Calculated properties

## 180° wall with an (010) wall plane in the polar o-phase (Pca2_1) of Hf0.5Zr0.5O2, with the tetragonal pattern reversed and the polar layers in register, which is locally Pbca, cations ordered in planes that alternate along a
r²SCAN+rVV10 results
avg. Hf bond length, mid-domain: 2.144 Å
avg. Zr bond length, mid-domain: 2.159 Å
d_mean(Hf) at the domain wall: 2.142 Å
d_mean(Zr) at the domain wall: 2.157 Å
mean bond length about Zr atoms at the energy maximum along the wall-migration path: 2.187 Å
mean bond length about Hf atoms at the energy maximum along the wall-migration path: 2.171 Å

## 180° wall with an (100) wall plane in the polar o-phase (Pca2_1) of HfO2, with polar layers in register and the tetragonal pattern intact, strained -2% biaxially in the plane normal to the polar axis
r²SCAN+rVV10 results
avg. Hf bond length, mid-domain: 2.125 Å
d_mean(Hf) at the domain wall: 2.119 Å
mean bond length about Hf atoms at the energy maximum along the wall-migration path: 2.127 Å

## TiO2/HfO2 superlattice (rutile phase, (001) stacking), 1 and 1 cation planes in turn, stress-free, space group Cmm2
r²SCAN+rVV10 results
remark: not checked against measurements
average bond length at the Hf sites: 2.071 Å
smallest nearest-neighbor distance around Hf: 2.059 Å
effective coordination number (ECoN) of Hf: 6
maximum displacement d_max of Hf from its ideal site: 0.01 Å
average bond length at the Ti sites: 1.934 Å
smallest nearest-neighbor distance around Ti: 1.853 Å

## brookite TiO2 with 4 Ti replaced by Hf in a cell of 8 formula units, SQS, no configurational averaging, zero stress, space group: P1
r²SCAN+rVV10 results
remark: not checked against measurements; the brookite cell's phonons weren't tested
average bond length at the Hf sites: 2.068 Å
effective coordination number (ECoN) of Hf: 5.9
average bond length at the Ti sites: 1.956 Å
effective coordination number (ECoN) of Ti: 5.8